First-principles data

compound & symmetry & system & theory & result \\
\hline
tetragonal Cu4Au4In & I4/m & Mössbauer signal from 197Au nuclei & DFT (r2SCAN) & Au Mössbauer ΔEQ -0.55 mm/s; Vzz at the Au nucleus -4.82 ×10²¹ V/m²; gold electric field gradient (EFG) asymmetry parameter 0.73 \\
Ir2CrAl & P4/mmm & 193Ir Mössbauer spectrum & DFT (r2SCAN) & Ir Mössbauer ΔEQ 2.79 mm/s; Vzz at the Ir nucleus 18.1 ×10²¹ V/m²; iridium electric field gradient (EFG) asymmetry parameter 0.00 \\